DFT results

DFT-r2SCAN gives Sm$_5$Pt$_2$O$_{12}$ in #12 a Pt–O nearest-neighbor distance of 1.98 Å and a Sm–O nearest-neighbor distance of 2.32 Å.
r2SCAN+rVV10 gives Ba$_2$ZrTe$_2$S$_2$ in #139 a m$_e$* of 0.31 m0.
r2SCAN+rVV10 shifted to the HSE06 gap predicts that Tl2RaS2 in R-3m has a static index of refraction (electronic only) of 2.68, an optical permittivity ε$_{opt}$ of 7.18, an index of refraction at 589 nm of 2.99, a birefringence in the long-wavelength limit of 0.018, a Δn at 589 nm of 0.027 and an energy at which direct absorption first reaches 1 per micrometre of 2.66 eV.
r2SCAN+rVV10 predicts that C5H13ClN2O in P21 has an energy above the convex hull of 75 meV per atom, a cohesive energy per atom of 4.15 eV/atom and a theoretical density of 1.37 g/cm³.
DFT-r2SCAN predicts that Na2CdPt2O6 in C2/m has a Pt–O nearest-neighbor distance of 2.04 Å, a Cd–O nearest-neighbor distance of 2.22 Å and a Na–O nearest-neighbor distance of 2.35 Å.
DFT-r2SCAN predicts that Sr2BiF2 in I4/mmm has a reflectance (λ = 450 nm) of 7 %, a reflectance (λ = 550 nm) of 62 %, a reflectance (λ = 633 nm) of 66 % and a reflectance (λ = 650 nm) of 67 %.
DFT-r2SCAN gives Ir4Au2B3 in Amm2 a ρλ product along the least favorable axis of 45.7 ×10⁻¹⁶ Ω m².
r2SCAN+rVV10 predicts that La4GaAsSe2 in P2/m has a ρλ product along the least favorable axis of 61.0 ×10⁻¹⁶ Ω m².
DFT-r2SCAN predicts that AgSeF$_6$ in #225 has a formation enthalpy of -1.55 eV/atom.
r2SCAN+U predicts that K$_3$Mn$_2$Cl$_2$F$_5$ in #139 has a calculated E$_{gap}$ of 4.54 eV.
r2SCAN+U predicts that SrCo$_6$O$_{11}$ in #194 has a m* of holes parallel to the (001) plane of 21 m0 and a m$_h$* along c of 14 m0.
DFT-r2SCAN gives Y$_3$In$_3$Al$_2$ in #63 a reflectance (λ = 450 nm) of 48 %, a reflectance (λ = 550 nm) of 51 %, a reflectance (λ = 633 nm) of 52 % and a reflectance (λ = 650 nm) of 52 %.
DFT-r2SCAN gives V$_2$PdPt in #65 a stiffness matrix element C$_{11}$ of 375 GPa, a stiffness matrix element C$_{12}$ of 148 GPa, a stiffness matrix element C$_{13}$ of 27.0 GPa, a stiffness matrix element C$_{22}$ of 338 GPa, a stiffness matrix element C$_{23}$ of 150 GPa and a stiffness matrix element C$_{33}$ of 382 GPa.
DFT-r2SCAN gives Ta$_3$CP in #63 a reflectance (λ = 450 nm) of 49 %, a reflectance (λ = 550 nm) of 48 %, a reflectance (λ = 633 nm) of 51 % and a reflectance (λ = 650 nm) of 53 %.
r2SCAN+rVV10 shifted to the HSE06 gap predicts that Cs$_2$NpI$_5$Br in #107 has a static index of refraction (electronic only) of 2.01, an optical permittivity ε$_{opt}$ of 4.05, an index of refraction at 589 nm of 2.17, a birefringence in the long-wavelength limit of 0.022, a Δn at 589 nm of 0.025 and an energy at which direct absorption first reaches 1 per micrometre of 2.28 eV.
DFT-r2SCAN predicts that Y$_2$PdAu in #11 has a plasma frequency ω$_p$ of 3.83 eV, an rms electron group velocity at E$_F$ of 4.86 ×10⁵ m/s, a ρ$_{0λ}$ product of 17.5 ×10⁻¹⁶ Ω m², an ω$_p$,min of 3.12 eV, a plasma frequency along the direction where it is highest of 4.31 eV and a figure of merit ρλ along the optimal transport axis of 14.3 ×10⁻¹⁶ Ω m².